Computed values

HSE06 predicts that Sr4N2IF (R-3m) has a calculated band gap of 2.56 eV.

r2SCAN+U predicts that WNiZn2O6 (P21/c) has a calculated band gap of 2.75 eV.

r2SCAN gives Ga2Ru2Mg (P4/mbm) a calculated band gap of 0.00 eV.

r2SCAN predicts that Al11PtLa (C2/m) has a calculated band gap of 0.00 eV.

HSE06 predicts that Ba7Br2Cl12 (P-6) has a calculated band gap of 5.92 eV.

HSE06 predicts that SnPbCs (P4/nmm) has a calculated band gap of 0.00 eV.

GW (G0W0 from r2SCAN) predicts that half-Heusler HfIrSb (F-43m) has a calculated band gap of 1.51 eV.

r2SCAN predicts that Mo4Co3 (P6/mmm) has a calculated band gap of 0.00 eV.

HSE06 predicts that C9H14Cl3HgN (Ama2) has a calculated band gap of 4.39 eV.